We ran PBEsol ΔSCF on r²SCAN+rVV10 geometries on a Br atom (bonded to Hf, and to Ti of the surface; one of 4 alike) of intact adsorbed HfBr4 on OH-terminated anatase TiO<sub>2</sub>(001) (4.7 terminal OH nm⁻²) (adsorption density 0.78 nm⁻²) (remark: not checked against measurements; the real surface's full reconstruction is left out) and found that its Br 3d5/2 binding energy minus that of Br bonded to Hf in gaseous HfBr<sub>4</sub> is -2.05 eV.
We ran transition-state theory with Eckart tunneling on PBE0-D3(BJ)//ωB97X-D3(BJ) on the gas-phase protolysis MoOCl4 + PH3 → MoO(PH2)Cl3 + HCl (remark: the same calculation in ωB97M-V missed its lab check on rates) and found that its log10(k<sub>∞</sub>/cm³ molecule⁻¹ s⁻¹) at 100 °C is -19.9, its log10(k<sub>∞</sub>/cm³ molecule⁻¹ s⁻¹) at 200 °C is -18.6, its log10(k<sub>∞</sub>/cm³ molecule⁻¹ s⁻¹) at 300 °C is -17.7 and its log10(k<sub>∞</sub>/cm³ molecule⁻¹ s⁻¹) at 400 °C is -17.0.